According to r2SCAN-D4//ωB97X-D3(BJ), the gas-phase dissociation PCl2(OEt) → PCl2 + OEt (remark: not checked against measurements; a structure keeps a stray imaginary mode) has a bond dissociation energy at 0 K of 3.45 eV.

According to B2GP-PLYP-D3(BJ)//ωB97X-D3(BJ), the unimolecular gas-phase decomposition of MgCl(SH) to MgCl + SH (remark: not checked against measurements) has a bond dissociation energy at 0 K of 3.45 eV.

At the r2SCAN-D4//ωB97X-D3(BJ) level, C<sub>5</sub>F<sub>12</sub> → CF<sub>3</sub>CF<sub>2</sub>CFCF<sub>2</sub>CF<sub>3</sub> + F (gas phase) (parent molecule: perfluoropentane) (remark: not checked against measurements) shows a bond dissociation energy at 0 K of 4.66 eV.

According to ωB97M-V//ωB97X-D3(BJ), the unimolecular gas-phase decomposition of Co(CO)<sub>2</sub>(NO)(N<sub>2</sub>) to Co(CO)<sub>2</sub>(NO) + N<sub>2</sub> (remark: not checked against measurements; spin-contaminated) has a bond dissociation energy at 0 K of 0.45 eV.

According to r2SCAN-D4//ωB97X-D3(BJ), the gas-phase dissociation RhCl2(NH2) → RhCl2 + NH2 (remark: not checked against measurements; a ground state's spin is unsure) has a bond dissociation energy at 0 K of 2.31 eV.

According to ωB97M-V//ωB97X-D3(BJ), the gas-phase dissociation Y(SMe)3 → Y(SMe)2 + SMe (remark: not checked against measurements) has a bond dissociation energy at 0 K of 3.87 eV.

According to B2GP-PLYP-D3(BJ)//ωB97X-D3(BJ), the gas-phase dissociation InF(NH2)2 → In(NH2)2 + F (remark: not checked against measurements) has a bond dissociation energy at 0 K of 4.85 eV.

At the PBE0-D3(BJ)//ωB97X-D3(BJ) level, the gas-phase dissociation AlMe(NH2) → AlMe + NH2 (remark: not checked against measurements) shows a bond dissociation energy at 0 K of 3.03 eV.